Simulation summary

r2SCAN gives an In atom (bonded to 6 O; 2.67 Å from the defect) at interstitial H (charge +1; as a hydroxyl; nearest metals Ga at 2.4 Å, Zn at 2.4 Å, Zn at 2.6 Å, In at 2.6 Å and In at 2.7 Å) in a-In–Ga–Zn–O with cation ratio In:Ga:Zn = 3:2:1 (remark: not checked against measurements; a learned potential made the glass; without the cell's charged background, about 0.2 eV higher per unit of positive charge; with the core hole its sign may differ) an initial-state In 1s core-level binding energy shift relative to the In average in the defect-free film of -0.14 eV and an initial-state In 1s core-level binding energy shift relative to the same atom in the defect-free structure of -0.10 eV. r2SCAN gives an In atom (bonded to 5 O; 3.20 Å from the defect) at interstitial H (charge +1; as a hydroxyl; nearest metals In at 2.6 Å, Ga at 2.6 Å, In at 2.7 Å, In at 3.1 Å and In at 3.2 Å) in a-In–Ga–Zn–O with cation ratio In:Ga:Zn = 2:1:3 (remark: not checked against measurements; a learned potential made the glass; includes a lasting rearrangement of the glass; without the cell's charged background, about 0.2 eV higher per unit of positive charge; with the core hole its sign may differ) an initial-state In 1s core-level binding energy shift relative to the In average in the defect-free film of 0.14 eV and an initial-state In 1s core-level binding energy shift relative to the same atom in the defect-free structure of 0.03 eV. r2SCAN predicts that an In atom (bonded to 5 O; 3.28 Å from the defect) at interstitial H (charge +1; as a hydroxyl; nearest metals In at 2.6 Å, In at 2.8 Å, In at 2.9 Å, In at 2.9 Å and In at 3.1 Å) in a-InZnO (In:Zn = 5:1) (remark: not checked against measurements; a learned potential made the glass; without the cell's charged background, about 0.2 eV higher per unit of positive charge; with the core hole its sign may differ) has an initial-state In 1s core-level binding energy shift relative to the In average in the defect-free film of 0.16 eV and an initial-state In 1s core-level binding energy shift relative to the same atom in the defect-free structure of 0.03 eV. r2SCAN predicts that an In atom (bonded to 5 O; 3.03 Å from the defect) at an O vacancy with one H 4.3 Å away (charge +1; as H on metal; the missing O was bonded to 1 In and 2 Ga; the metals nearest to the vacant site are Ga at 1.9 Å, In at 2.0 Å, Ga at 2.3 Å, In at 2.9 Å and Ga at 3.5 Å) in amorphous In-Ga oxide (In:Ga = 1:2) (remark: not checked against measurements; a learned potential made the glass; without the cell's charged background, about 0.2 eV higher per unit of positive charge; with the core hole its sign may differ) has an initial-state In 1s core-level binding energy shift relative to the In average in the defect-free film of 0.46 eV and an initial-state In 1s core-level binding energy shift relative to the same atom in the defect-free structure of 0.45 eV. r2SCAN gives an In atom (bonded to 6 O; to 5 O without the defect; 3.76 Å from the defect) at interstitial H (charge -1; as H on metal; nearest metals Ga at 1.6 Å, In at 2.4 Å, In at 3.1 Å, In at 3.3 Å and Ga at 3.6 Å) in a-InGaO (In:Ga = 3:1) (remark: not checked against measurements; a learned potential made the glass; usually not the lowest form at this charge; includes a lasting rearrangement of the glass; without the cell's charged background, about 0.2 eV higher per unit of positive charge; with the core hole its sign may differ) an initial-state In 1s core-level binding energy shift relative to the In average in the defect-free film of 0.32 eV and an initial-state In 1s core-level binding energy shift relative to the same atom in the defect-free structure of 0.35 eV. r2SCAN predicts that an In atom (bonded to 6 O; 3.86 Å from the defect) at an O vacancy holding one H (charge -1; as H on metal; the missing O was bonded to 4 In; nearest metals In at 1.9 Å, In at 1.9 Å, In at 2.2 Å, In at 2.7 Å and In at 3.9 Å) in amorphous In-Ga-Zn oxide (In:Ga:Zn = 4:1:1) (remark: not checked against measurements; a learned potential made the glass; it may ionize in a larger cell; metals trap two of the electrons, and in HSE06 such forms are almost never as stable as charge +1; without the cell's charged background, about 0.2 eV higher per unit of positive charge; with the core hole its sign may differ) has an initial-state In 1s core-level binding energy shift relative to the In average in the defect-free film of 0.09 eV and an initial-state In 1s core-level binding energy shift relative to the same atom in the defect-free structure of -0.02 eV. r2SCAN predicts that an In atom (neighbours O at 2.09, 2.11, 2.13, 2.19 and 2.19 Å; nearest metal Zn at 3.38 Å; 2.41 Å from the defect) at an O vacancy (charge +2; the missing O was bonded to 4 In; nearest metals In at 2.2 Å, In at 2.4 Å, In at 2.6 Å, Ga at 2.7 Å and In at 2.8 Å) in a-In–Ga–Zn–O with cation ratio In:Ga:Zn = 2:3:1 (remark: not checked against measurements; a learned potential made the glass; without the cell's charged background, about 0.2 eV higher per unit of positive charge; with the core hole its sign may differ) has an initial-state In 1s core-level binding energy shift relative to the In average in the defect-free film of 0.48 eV and an initial-state In 1s core-level binding energy shift relative to the same atom in the defect-free structure of 0.47 eV. r2SCAN gives an In atom (bonded to 5 O; to 6 O without the defect; 2.33 Å from the defect) at an O vacancy holding one H (charge -1; as H on metal; the missing O was bonded to 3 In and 1 Ga; nearest metals Ga at 1.6 Å, In at 1.8 Å, In at 2.3 Å, In at 2.7 Å and In at 3.4 Å) in a-In–Ga–Zn–O with cation ratio In:Ga:Zn = 3:1:1 (remark: not checked against measurements; a learned potential made the glass; metals trap two of the electrons, and in HSE06 such forms are almost never as stable as charge +1; without the cell's charged background, about 0.2 eV higher per unit of positive charge; with the core hole its sign may differ) an initial-state In 1s core-level binding energy shift relative to the In average in the defect-free film of -0.01 eV and an initial-state In 1s core-level binding energy shift relative to the same atom in the defect-free structure of 0.27 eV. r2SCAN gives an In atom (bonded to 5 O; 2.81 Å from the defect) at an O vacancy with one H 3.2 Å away (charge -1; as H on metal; the missing O was bonded to 3 In and 1 Ga; the metals nearest to the vacant site are Zn at 1.4 Å, In at 1.8 Å, In at 2.3 Å, Ga at 3.0 Å and Ga at 3.5 Å) in reduced-density amorphous InGaZnO4 (ρ = 5.53 g cm⁻³) (remark: not checked against measurements; a learned potential made the glass; metals trap two of the electrons, and in HSE06 such forms are almost never as stable as charge +1; includes a lasting rearrangement of the glass; without the cell's charged background, about 0.2 eV higher per unit of positive charge; with the core hole its sign may differ) an initial-state In 1s core-level binding energy shift relative to the In average in the defect-free film of 0.06 eV and an initial-state In 1s core-level binding energy shift relative to the same atom in the defect-free structure of -0.06 eV. r2SCAN predicts that an In atom (with a share of the trapped electrons; neighbours O at 2.11, 2.21, 2.29 and 2.35 Å; nearest metal Zn at 2.64 Å; 1.54 Å from the defect) at an O vacancy (charge 0; the missing O was bonded to 2 In and 2 Zn; nearest metals In at 1.5 Å, Zn at 1.9 Å, Zn at 2.4 Å, In at 2.5 Å and Zn at 2.9 Å) in amorphous In-Zn oxide (In:Zn = 1:2) (remark: not checked against measurements; a learned potential made the glass; includes a lasting rearrangement of the glass; with the core hole its sign may differ) has an initial-state In 1s core-level binding energy shift relative to the In average in the defect-free film of 0.27 eV and an initial-state In 1s core-level binding energy shift relative to the same atom in the defect-free structure of 0.46 eV. r2SCAN gives an In atom (bonded to 4 O; 3.60 Å from the defect) at interstitial H (charge -1; as H on metal; nearest metals Ga at 1.6 Å, Ga at 1.8 Å, Ga at 2.8 Å, In at 3.0 Å and Ga at 3.2 Å) in a-In–Ga–Zn–O with cation ratio In:Ga:Zn = 1:2:1 (remark: not checked against measurements; a learned potential made the glass; usually not the lowest form at this charge; without the cell's charged background, about 0.2 eV higher per unit of positive charge; with the core hole its sign may differ) an initial-state In 1s core-level binding energy shift relative to the In average in the defect-free film of -0.32 eV and an initial-state In 1s core-level binding energy shift relative to the same atom in the defect-free structure of -0.03 eV. r2SCAN predicts that an In atom (with a share of the trapped electrons; neighbours O at 2.03, 2.18 and 2.26 Å; nearest metal In at 2.77 Å; 2.91 Å from the defect) at interstitial H (charge -1; as a hydroxyl; nearest metals In at 2.7 Å, In at 2.8 Å, In at 2.9 Å, In at 3.2 Å and In at 3.7 Å) in In2O3 in the amorphous phase (remark: not checked against measurements; a learned potential made the glass; metals trap two of the electrons, and in HSE06 such forms are almost never as stable as charge +1; without the cell's charged background, about 0.2 eV higher per unit of positive charge; with the core hole its sign may differ) has an initial-state In 1s core-level binding energy shift relative to the In average in the defect-free film of 0.77 eV and an initial-state In 1s core-level binding energy shift relative to the same atom in the defect-free structure of 0.54 eV. r2SCAN predicts that an In atom (bonded to 6 O; to 5 O without the defect; 2.54 Å from the defect) at two interstitial H from a split H2 (charge 0; as one H on metal and a hydroxyl; the metals nearest to either H are Zn at 1.6 Å, Zn at 2.4 Å, In at 2.5 Å, Zn at 2.6 Å and In at 2.7 Å) in a-InZnO (In:Zn = 2:1) (remark: not checked against measurements; a learned potential made the glass; with the core hole its sign may differ) has an initial-state In 1s core-level binding energy shift relative to the In average in the defect-free film of 0.14 eV and an initial-state In 1s core-level binding energy shift relative to the same atom in the defect-free structure of 0.07 eV. r2SCAN gives an In atom (bonded to 5 O; 3.55 Å from the defect) at an O vacancy holding one H (charge +1; as H on metal; the missing O was bonded to 2 In and 2 Zn; nearest metals Zn at 1.8 Å, In at 2.2 Å, In at 2.2 Å, Zn at 2.9 Å and Zn at 3.5 Å) in a-In–Ga–Zn–O with cation ratio In:Ga:Zn = 5:1:3 (remark: not checked against measurements; a learned potential made the glass; without the cell's charged background, about 0.2 eV higher per unit of positive charge; with the core hole its sign may differ) an initial-state In 1s core-level binding energy shift relative to the In average in the defect-free film of 0.07 eV and an initial-state In 1s core-level binding energy shift relative to the same atom in the defect-free structure of 0.01 eV. r2SCAN gives an In atom (bonded to 6 O; 3.38 Å from the defect) at interstitial H (charge +1; as a hydroxyl; nearest metals Ga at 2.3 Å, In at 2.4 Å, Ga at 2.6 Å, In at 3.0 Å and In at 3.4 Å) in amorphous In-Ga oxide (In:Ga = 2:1) (remark: not checked against measurements; a learned potential made the glass; without the cell's charged background, about 0.2 eV higher per unit of positive charge; with the core hole its sign may differ) an initial-state In 1s core-level binding energy shift relative to the In average in the defect-free film of -0.09 eV and an initial-state In 1s core-level binding energy shift relative to the same atom in the defect-free structure of 0.00 eV. r2SCAN gives an In atom (bonded to 4 O; to 5 O without the defect; 2.61 Å from the defect) at an O vacancy (charge +2; the missing O was bonded to 1 In, 1 Ga and 1 Zn; nearest metals Ga at 1.9 Å, Zn at 2.0 Å, In at 2.6 Å, Ga at 3.3 Å and Ga at 3.3 Å) in amorphous In-Ga-Zn oxide (In:Ga:Zn = 2:1:2) (remark: not checked against measurements; a learned potential made the glass; includes a lasting rearrangement of the glass; without the cell's charged background, about 0.2 eV higher per unit of positive charge; with the core hole its sign may differ) an initial-state In 1s core-level binding energy shift relative to the In average in the defect-free film of 0.37 eV and an initial-state In 1s core-level binding energy shift relative to the same atom in the defect-free structure of 0.40 eV.